an unsupported 6-cation-layer (011) slab cleaved from ferroelectric o-ZrO$_{2}$ (Pca21) (P ∥ c, F⁻(ads) on the P+ face and substitutional F_O on the P− face, 1 of each per 38 Å² cell) was studied in LDA on r²SCAN+rVV10 geometries (remark: not checked against measurements), where its surface energy γ (mean of both faces, relative to the crystal and free HF and H2O at 0 K) equals 1.03 J/m^2, its energy with respect to the bulk monoclinic (P21/c) phase and isolated HF and H$_{2}$O molecules at 0 K equals 447.1 meV per cation, its bulk energy difference ΔE, parent phase minus monoclinic (P21/c) phase equals 40.1 meV per cation and its vacuum level step across the film (positive-polarization side minus negative-polarization side) equals 1.73 eV.
a free-standing (110) slab of monoclinic (P21/c) Hf$_{0.5}$Zr$_{0.5}$O$_{2}$ with 8 cation layers (Hf/Zr alternating plane by plane, lateral cell relaxed, areas of the unrelaxed cut, unpassivated) was studied in PBEsol on r²SCAN+rVV10 geometries (remark: not checked against measurements), where its surface energy γ (mean of both faces) equals 1.42 J/m^2, its total energy relative to the bulk m-phase (P21/c) equals 423.1 meV per cation, its bulk energy difference ΔE, parent phase minus monoclinic (P21/c) phase equals 0.1 meV per cation and its magnitude of the vacuum-level step across the film equals 0.01 eV.
Within HSE06 on r²SCAN+rVV10 geometries, a free-standing (111) film of 2 cation layers cut from polar orthorhombic (Pca21) HfO2 (polar axis c, with 1 × (OH⁻ added on the positive face and H⁺ added on the negative face) per 45 Å² cell) (remark: not checked against measurements) is found to have a surface energy γ (mean of both faces, relative to the crystal and free H2O at 0 K) of 0.95 J/m^2, a relative energy (references: bulk monoclinic P21/c and free H$_{2}$O, 0 K) of 736.4 meV per cation, a bulk energy difference ΔE, parent phase minus monoclinic (P21/c) phase of 72.4 meV per cation and a reaction energy relative to the bare film per pair of charges added to the surfaces, with uptake of H$_{2}$O (negative if favorable) of -1.555 eV.
the 4-cation-layer free-standing (001) slab of α-PbO$_{2}$-structured TiO$_{2}$ (Pbcn) (Miller indices referred to a 4.5 × 5.5 × 4.9 Å cell, clean surface) was studied in LDA on r²SCAN+rVV10 geometries (remark: not checked against measurements), where its surface energy γ (mean of both faces) equals 1.41 J/m^2 and its magnitude of the vacuum-level step across the film equals 0.00 eV.
Within rev-vdW-DF2, the (1 0 0) surface plane of iridium monosilicide (IrSi) (Pnma, orthorhombic) (outer planes as cut: Si/Si/Ir2/Si at depths of 0.0/0.7/1.8/2.8 Å, axes: 5.6 × 3.3 × 6.3 Å) (remark: not checked against measurements) is found to have a surface energy γ (at mid-range chemical potentials) of 2.41 J/m^2, a surface energy γ (Si-poor limit) of 2.71 J/m^2 and a surface energy γ (Si-rich limit) of 2.12 J/m^2.
a substrate-free cubic CeO$_{2}$ film (Fm-3m fluorite phase, (110) orientation, 3 cation layers) (clean surface) was studied in LDA on r²SCAN+rVV10 geometries (remark: not checked against measurements), where its surface energy γ (mean of both faces) equals 1.42 J/m^2, its energy relative to the bulk cubic (fluorite, Fm-3m) phase equals 1231.6 meV per cation and its magnitude of the vacuum-level step across the film equals 0.00 eV.
The (1 0 0) surface plane of titanium monosilicide (TiSi) (Pnma, orthorhombic) (outer planes as cut: Si/Si/Ti/Ti at depths of 0.0/0.6/1.4/2.4 Å, axes: 6.5 × 3.6 × 5.0 Å) was studied in optB88-vdW//rev-vdW-DF2 (remark: not checked against measurements), where its surface energy γ (at mid-range chemical potentials) equals 2.04 J/m^2.
Within r²SCAN+rVV10//rev-vdW-DF2, the (0001) surface of Ni2Al3 (P-3m1) (outer planes as cut: Ni/Al/Ni/Al at depths of 0.0/0.7/1.4/2.4 Å, axes: 4.0 × 4.0 × 4.9 Å) (remark: not checked against measurements) is found to have a surface energy γ (at mid-range chemical potentials) of 3.35 J/m^2.
a freestanding MgO thin film with (100) surfaces and 8 cation layers derived from the Fm-3m rocksalt structure ((2×2) cell, 1 H$_{2}$O(ads)/35 Å² on each side) was studied in LDA on r²SCAN+rVV10 geometries (remark: the same calculation in r2SCAN+rVV10 missed its lab check), where its surface energy γ (mean of both faces, relative to the crystal and free H2O at 0 K) equals 0.81 J/m^2 and its average adsorption energy E$_{ads}$ per H$_{2}$O molecule, referenced to the clean slab (negative if favourable) equals -0.832 eV.
The (3 1 1) surface plane of cobalt disilicide (CoSi$_{2}$) (Fm$\bar{3}$m, cubic) (outer planes as cut: Si/Co/Si/Si at depths of 0.0/0.4/0.8/1.6 Å) was studied in r²SCAN+rVV10//rev-vdW-DF2 (remark: not checked against measurements), where its surface energy γ equals 2.53 J/m^2.
Within PBEsol on r²SCAN+rVV10 geometries, an isolated slab of 8 cation layers cut parallel to the (001) plane of β-Ga$_{2}$O$_{3}$ (space group C2/m) (Miller indices referred to a 12.2 × 3.0 × 5.8 Å cell, clean surface) (remark: not checked against measurements) is found to have a surface energy γ (mean of both faces) of 1.42 J/m^2, an energy relative to the bulk β (C2/m) phase of 206.6 meV per cation and a magnitude of the vacuum-level step across the film of 0.00 eV.
The (1 1 0) surface plane of scandium monosilicide (ScSi) (Cmcm, orthorhombic) (outer planes as cut: Si/Si/Sc/Sc at depths of 0.0/0.6/1.6/2.7 Å, axes: 4.0 × 9.9 × 3.7 Å) was studied in r²SCAN+rVV10//rev-vdW-DF2 (remark: not checked against measurements), where its surface energy γ (at mid-range chemical potentials) equals 2.10 J/m^2.
Within rev-vdW-DF2, the (11$\bar{2}$1) surface plane of vanadium disilicide (VSi$_{2}$) (P6$_{2}$22, hexagonal) (outer planes as cut: VSi2/Si/VSi/VSi2 at depths of 0.0/1.4/1.5/1.8 Å) (remark: not checked against measurements) is found to have a surface energy γ of 2.74 J/m^2.
Within PBEsol on r²SCAN+rVV10 geometries, an unsupported ultrathin film of rutile-phase SnO$_{2}$ (P42/mnm) consisting of 6 cation planes parallel to (100) ((2×1) cell, 2 NH$_{3}$(ads)/30 Å² on each side) (remark: not checked against measurements) is found to have a surface energy γ (mean of both faces, relative to the crystal and free NH3 at 0 K) of -0.12 J/m^2, a total energy referenced to the bulk P42/mnm rutile phase and isolated NH$_{3}$ molecules (T = 0 K) of -37.2 meV per cation and an average adsorption energy E$_{ads}$ per NH$_{3}$ molecule, referenced to the clean slab (negative if favourable) of -1.314 eV.
The (2 2 1) surface plane of scandium trialuminide (Al$_{3}$Sc) (L12 structure, unreconstructed, vicinal to (111), lowest-energy edge termination in PBEsol at midway chemical potentials, whose least coordinated atom is Sc with 7 neighbours, with 0.33 more Sc atoms per period than the crystal and its terraces would have) was studied in r²SCAN+rVV10 on rescaled PBEsol geometries (remark: not checked against measurements), where its surface energy γ (chemical potentials midway between the pure elements' limits) equals 1.67 J/m^2.